[HSE06-D3(BJ)//r2SCAN+rVV10] (2×1)-reconstructed Si(100) carrying one H on every dimer atom, etch step (*Si)SiCl3 + Cl2(g) → *SiCl + SiCl4(g) (Cl2 breaking the last Si-Si back bond; once the site has reacted with 2 HCl), 1.18 nm^2 surface supercell (remark: not checked against measurements): adsorption energy before reaction (negative if bound) = -0.29 eV, reaction energy (from the separated reactants to the separated products, at the best site found) = -3.06 eV
[HSE06-D3(BJ)//r2SCAN+rVV10] NH₂-covered α-cristobalite SiO₂(101) (4.9 groups per 100 Å²), reaction N-H* + SiMe3(NMe2) → N-SiMe3* + HNMe2 (first ligand exchange), periodic surface cell, 1.63 nm² (remark: not checked against measurements; the surface is metastable, as it has a lower form): adsorption energy before reaction (negative if bound) = -0.69 eV, reaction energy (from the separated reactants to the separated products) = -0.53 eV, reaction energy (from the separated reactants to the adsorbed products, before desorption) = -0.95 eV, desorption energy of the gaseous product = 0.42 eV
[rev-vdW-DF2//r2SCAN+rVV10] clean Si(001) 2×1, reaction NH3(g) → NH2* + H* (dissociative adsorption; NH2 goes to the Si atom and H to the Ge atom) at neighbouring atoms of two dimers in one row (bare Si and bare Ge), periodic surface cell, 2.36 nm² (remark: not checked against measurements; the adsorbed state is at another site): adsorption energy before reaction (negative if bound) = -1.49 eV